Crystal & Case & Method & Remark & Result \\
\hline
SiH$_{2}$OH* dissociation to SiHOH* + H* at the (10$\bar{1}$1) surface of ruthenium & - & harmonic transition-state theory on r2SCAN+rVV10//rev-vdW-DF2 & the same calculation in rev-vdW-DF2 missed its lab check on barriers; the barrier may be far too high, as the path may not begin at the reactant's lowest pose & 200 °C forward rate constant, log10(k/s⁻¹) 6.9; 300 °C forward rate constant, log10(k/s⁻¹) 7.9; 400 °C forward rate constant, log10(k/s⁻¹) 8.5; log10 of the backward rate constant in site⁻¹ s⁻¹ at 300 °C and unit coverages 4.7 \\
*MoOCl$_{4}$ → *MoOCl$_{3}$ + *Cl on Mo(110) predosed with oxygen to 5.3 atoms nm⁻² & 1.12 nm² surface supercell & harmonic transition-state theory on r2SCAN+rVV10//rev-vdW-DF2 & the same calculation in rev-vdW-DF2 missed its lab check on clean surfaces' barriers; the layer rearranges into a higher form than its reference, and a lower one may exist; an adsorbed state may be short-lived; it may split as it lands & 200 °C forward rate constant, log10(k/s⁻¹) 12.1; 300 °C forward rate constant, log10(k/s⁻¹) 12.2; 400 °C forward rate constant, log10(k/s⁻¹) 12.2 \\
breakdown of CHC(C)O already adsorbed on iridium (211) into CCO* and CH* & - & harmonic transition-state theory on RPBE//rev-vdW-DF2 & - & 200 °C forward rate constant, log10(k/s⁻¹) 4.3; 300 °C forward rate constant, log10(k/s⁻¹) 5.9; 400 °C forward rate constant, log10(k/s⁻¹) 7.1; log10 of the backward rate constant in site⁻¹ s⁻¹ at 300 °C and unit coverages 5.0 \\
the reaction NH* → H* + N* on Rh(111) precovered with 7.9 NH per nm² & 1.01 nm² cell & harmonic transition-state theory on r2SCAN+rVV10//rev-vdW-DF2 & the same calculation in rev-vdW-DF2 missed its lab check on clean surfaces' barriers; the layer rearranges into a higher form than its reference, and a lower one may exist; the slab's lower magnetic state isn't used & 200 °C forward rate constant, log10(k/s⁻¹) 1.8; 300 °C forward rate constant, log10(k/s⁻¹) 3.8; 400 °C forward rate constant, log10(k/s⁻¹) 5.3; log10 of the backward rate constant in site⁻¹ s⁻¹ at 300 °C and unit coverages 4.8 \\